At the r2SCAN+rVV10 level, Sb-121 Mossbauer data on Rb₃Sb₂Sc (Ibam, #72) shows a δ(Sb) relative to InSb of 1.15 mm/s, an antimony nuclear quadrupole coupling e²Qq of -2.56 mm/s, an electric field gradient (EFG) V_zz at antimony nuclei of 5.85 ×10²¹ V/m² and a quadrupole asymmetry parameter for antimony of 0.30. At the DFT-r2SCAN level, the 121Sb Mössbauer spectrum of CsSbPoO6 (Imma) shows a δ(Sb) relative to InSb of 8.66 mm/s, an antimony nuclear quadrupole coupling e²Qq of 2.78 mm/s, an electric field gradient (EFG) V_zz at antimony nuclei of -6.35 ×10²¹ V/m² and a quadrupole asymmetry parameter for antimony of 0.17. According to DFT-r2SCAN, the 121Sb Mössbauer spectrum of Mn2Pd8Sb (C2/m) has a δ(Sb) relative to InSb of 1.36 mm/s, an antimony nuclear quadrupole coupling e²Qq of 3.66 mm/s, an electric field gradient (EFG) V_zz at antimony nuclei of -8.34 ×10²¹ V/m² and a quadrupole asymmetry parameter for antimony of 0.01. At the r2SCAN+rVV10 level, the 121Sb Mössbauer spectrum of GaSb (R-3m) shows a δ(Sb) relative to InSb of 0.24 mm/s, an antimony nuclear quadrupole coupling e²Qq of -10.11 mm/s, an electric field gradient (EFG) V_zz at antimony nuclei of 23.1 ×10²¹ V/m² and a quadrupole asymmetry parameter for antimony of 0.00. According to DFT-r2SCAN, Sb-121 Mossbauer data on CoCuSb₂ (P3̄m1, #164) has a δ(Sb) relative to InSb of 0.31 mm/s, an antimony nuclear quadrupole coupling e²Qq of -4.77 mm/s, an electric field gradient (EFG) V_zz at antimony nuclei of 10.9 ×10²¹ V/m² and a quadrupole asymmetry parameter for antimony of 0.00. At the r2SCAN+rVV10 level, Sb-121 Mossbauer data on BiSb₂Sn₂ (R3̄m, #166) shows a δ(Sb) relative to InSb of -1.46 mm/s, an antimony nuclear quadrupole coupling e²Qq of -1.67 mm/s, an electric field gradient (EFG) V_zz at antimony nuclei of 3.82 ×10²¹ V/m² and a quadrupole asymmetry parameter for antimony of 0.00. According to DFT-r2SCAN, Sb-121 Mossbauer data on Bi₄Pd₁₅Sb (P4/mmm, #123) has a δ(Sb) relative to InSb of 0.75 mm/s, an antimony nuclear quadrupole coupling e²Qq of 0.50 mm/s, an electric field gradient (EFG) V_zz at antimony nuclei of -1.14 ×10²¹ V/m² and a quadrupole asymmetry parameter for antimony of 0.00. At the DFT-r2SCAN level, the 121Sb Mössbauer spectrum of Hf3Zr7Ga3Sb3 (P-62m) shows a δ(Sb) relative to InSb of 2.29 mm/s, an antimony nuclear quadrupole coupling e²Qq of 4.47 mm/s, an electric field gradient (EFG) V_zz at antimony nuclei of -10.2 ×10²¹ V/m² and a quadrupole asymmetry parameter for antimony of 0.73. According to DFT-r2SCAN, the 121Sb Mössbauer spectrum of Pd12Cu6Sb (R-3) has a δ(Sb) relative to InSb of 2.20 mm/s, an antimony nuclear quadrupole coupling e²Qq of -1.36 mm/s, an electric field gradient (EFG) V_zz at antimony nuclei of 3.09 ×10²¹ V/m² and a quadrupole asymmetry parameter for antimony of 0.00. At the r2SCAN+rVV10 level, Sb-121 Mossbauer data on Ag₂Na₂Sb₂Sr (R3̄m, #166) shows a δ(Sb) relative to InSb of 1.57 mm/s, an antimony nuclear quadrupole coupling e²Qq of 3.88 mm/s, an electric field gradient (EFG) V_zz at antimony nuclei of -8.84 ×10²¹ V/m² and a quadrupole asymmetry parameter for antimony of 0.00. At the r2SCAN+rVV10 level, the 121Sb Mössbauer spectrum of Sb3SeI7 (P3m1) shows a δ(Sb) relative to InSb of -8.21 mm/s, an antimony nuclear quadrupole coupling e²Qq of 2.46 mm/s, an electric field gradient (EFG) V_zz at antimony nuclei of -5.61 ×10²¹ V/m² and a quadrupole asymmetry parameter for antimony of 0.11. According to DFT-r2SCAN, Sb-121 Mossbauer data on AlO₆SbV (P4₂nm, #102) has a δ(Sb) relative to InSb of 7.95 mm/s, an antimony nuclear quadrupole coupling e²Qq of -1.91 mm/s, an electric field gradient (EFG) V_zz at antimony nuclei of 4.35 ×10²¹ V/m² and a quadrupole asymmetry parameter for antimony of 0.38. At the r2SCAN+rVV10 level, Sb-121 Mossbauer data on I₆RbSbSn (P312, #149) shows a δ(Sb) relative to InSb of -8.59 mm/s, an antimony nuclear quadrupole coupling e²Qq of 0.00 mm/s, an electric field gradient (EFG) V_zz at antimony nuclei of -0.008 ×10²¹ V/m² and a quadrupole asymmetry parameter for antimony of 0.00. According to DFT-r2SCAN, Sb-121 Mossbauer data on LaRh₂Sb (Pnma, #62) has a δ(Sb) relative to InSb of 2.52 mm/s, an antimony nuclear quadrupole coupling e²Qq of -3.62 mm/s, an electric field gradient (EFG) V_zz at antimony nuclei of 8.25 ×10²¹ V/m² and a quadrupole asymmetry parameter for antimony of 0.76. At the r2SCAN+rVV10 level, the 121Sb Mössbauer spectrum of RbLi2SbS4 (I-42m) shows a δ(Sb) relative to InSb of 2.72 mm/s, an antimony nuclear quadrupole coupling e²Qq of 0.65 mm/s, an electric field gradient (EFG) V_zz at antimony nuclei of -1.48 ×10²¹ V/m² and a quadrupole asymmetry parameter for antimony of 0.00. At the DFT-r2SCAN level, Sb-121 Mossbauer data on SbSc₈ (I4/mmm, #139) shows a δ(Sb) relative to InSb of 2.06 mm/s, an antimony nuclear quadrupole coupling e²Qq of 1.63 mm/s, an electric field gradient (EFG) V_zz at antimony nuclei of -3.71 ×10²¹ V/m² and a quadrupole asymmetry parameter for antimony of 0.00.